First-principles data

| crystal | space group | theory | result |
|---|---|---|---|
| ScMgAuAl | No. 216 | DFT (r2SCAN) | Bader partial charge averaged over Sc sites 1.47 e; Bader partial charge averaged over Mg sites 1.58 e; Bader partial charge averaged over Au sites -2.17 e; Bader partial charge averaged over Al sites -0.87 e |
| Sr2Au3Al4Si | No. 115 | DFT (r2SCAN) | Bader partial charge averaged over Sr sites 1.39 e; Bader partial charge averaged over Au sites -2.51 e; Bader partial charge averaged over Al sites 1.54 e; Bader partial charge averaged over Si sites -1.40 e |
| Rb3K3MgI8 | No. 166 | r2SCAN+rVV10 | Bader partial charge averaged over Rb sites 0.82 e; Bader partial charge averaged over K sites 0.83 e; Bader partial charge averaged over Mg sites 1.68 e; Bader partial charge averaged over I sites -0.83 e |
| La2IrAuGa | No. 11 | DFT (r2SCAN) | Bader partial charge averaged over La sites 1.44 e; Bader partial charge averaged over Ir sites -1.53 e; Bader partial charge averaged over Au sites -1.42 e; Bader partial charge averaged over Ga sites 0.07 e |
| Ba6Ag2P | No. 14 | DFT (r2SCAN) | Bader partial charge averaged over Ba sites 0.90 e; Bader partial charge averaged over Ag sites -1.72 e; Bader partial charge averaged over P sites -1.96 e |
| Sc3RhPd2 | P4/mmm | DFT (r2SCAN) | Bader partial charge averaged over Sc sites 1.59 e; Bader partial charge averaged over Rh sites -1.68 e; Bader partial charge averaged over Pd sites -1.54 e |
| Sr2PtAu3Ga4 | No. 115 | DFT (r2SCAN) | Bader partial charge averaged over Sr sites 1.45 e; Bader partial charge averaged over Pt sites -1.05 e; Bader partial charge averaged over Au sites -1.12 e; Bader partial charge averaged over Ga sites 0.38 e |
| Y3Ni2 | R-3 | DFT (r2SCAN) | Bader partial charge averaged over Y sites 1.28 e; Bader partial charge averaged over Ni sites -1.87 e |
| Pd4CuGaAs | No. 123 | DFT (r2SCAN) | Bader partial charge averaged over Pd sites -0.23 e; Bader partial charge averaged over Cu sites 0.19 e; Bader partial charge averaged over Ga sites 0.64 e; Bader partial charge averaged over As sites 0.09 e |
| Y6C2OS3 | C2/m | DFT (r2SCAN) | Bader partial charge averaged over Y sites 1.82 e; Bader partial charge averaged over C sites -2.36 e; Bader partial charge averaged over O sites -1.55 e; Bader partial charge averaged over S sites -1.54 e |
| MgCuAu6 | No. 123 | DFT (r2SCAN) | Bader partial charge averaged over Mg sites 1.65 e; Bader partial charge averaged over Cu sites 0.40 e; Bader partial charge averaged over Au sites -0.34 e |
| C14H19BrO4 | No. 4 | r2SCAN+rVV10 | Bader partial charge averaged over C sites 0.27 e; Bader partial charge averaged over H sites 0.04 e; Bader partial charge averaged over O sites -1.12 e; Bader partial charge averaged over Br sites -0.18 e |